According to r2SCAN, FrTcF6 (space group R-3m) has a ΔE_f of -2.60 eV per atom.

According to r2SCAN, La2O4 (space group C2/m, no. 12) has a Bader partial charge averaged over La sites of 2.14 e and a Bader partial charge averaged over O sites of -1.07 e.

According to r²SCAN+rVV10 shifted to the HSE06 gap, UI2F (space group R3m) has a n(0) of 2.14, an electronic part of the relative permittivity (ε_el) of 4.58, an optical constant n at 589 nm of 2.37, a birefringence Δn at long wavelengths of 0.051, a refractive-index anisotropy at 589 nm of 0.331 and an E_onset (direct absorption, α = 1/μm) of 2.16 eV.

According to r²SCAN+rVV10, NdTlP2S7 (space group P2_1/c, no. 14) has a ΔE_f of -0.90 eV per atom.

According to r²SCAN+rVV10, Y3CeTl4S8 (space group R-3m, no. 166) has a volume per atom of 26.4 Å^3/atom.

According to r2SCAN, ZrHfCN (space group R3m, no. 160) has a Bader partial charge averaged over Hf sites of 2.10 e, a Bader partial charge averaged over Zr sites of 2.01 e, a Bader partial charge averaged over C sites of -2.18 e and a Bader partial charge averaged over N sites of -1.92 e.

According to r²SCAN shifted to the HSE06 gap, Sc2SrSi3O10 (space group P2_1/m, no. 11) has a refractive index along the b axis at 589 nm of 1.72, a principal refractive index at 589 nm (40° from a) of 1.75 and a refractive index at 589 nm at 24° to the c axis of 1.76.

According to r2SCAN, Ag2AlSnS4 (space group I-4) has a d ln μ/d ln V of the magnetic moment μ of 0.28 and a B of 58.5 GPa.

According to r²SCAN+rVV10, the 121Sb Mössbauer resonance in SnY4Sb2 (space group I-42d, no. 122) has a Sb IS vs. InSb of 1.58 mm/s, an eQV_zz(Sb) of -3.73 mm/s, an electric field gradient (EFG) V_zz at antimony nuclei of 8.50 ×10²¹ V/m² and an asymmetry parameter of the electric field gradient at Sb of 0.10.

According to r2SCAN, SnAu6La2 (space group P-3m1, no. 164) has an ε_2^inter(3 eV) of 7.7 and an ε_2^inter(5 eV) of 7.8.

At the r2SCAN level, PuYK2O4 (space group P2/m, no. 10) shows a hole eff. mass (b direction) of 47 m₀ and an effective mass of holes in a direction inclined at 15° to [10−1] of 48 m₀.

According to HSE06, Pd2OF2 (space group I4_1/amd, no. 141) has a calculated direct gap E_g^dir of 2.92 eV and a calculated band gap including spin-orbit coupling of 2.89 eV.

According to HSE06, FeSn3P6O24 (space group R3, no. 146) has a calculated direct gap E_g^dir of 1.10 eV and a calculated band gap including spin-orbit coupling of 1.02 eV.

According to r²SCAN+U+rVV10, MnNaRbCl6 (space group P312, no. 149) has an average Bader volume of Rb of 28.6 Å³, an average Bader volume of Na of 9.0 Å³, an average Bader volume of Mn of 8.4 Å³ and an average Bader volume of Cl of 33.2 Å³.

At the r2SCAN level, Ag2EuSrAs2 (space group P-3m1, no. 164) shows a volume per atom of 24.3 Å^3/atom.

At the r2SCAN level, FeCo3 (space group P-1) shows a ρλ along the worst axis of 7.60 ×10⁻¹⁶ Ω m² and a spin polarisation of the current of 61 %.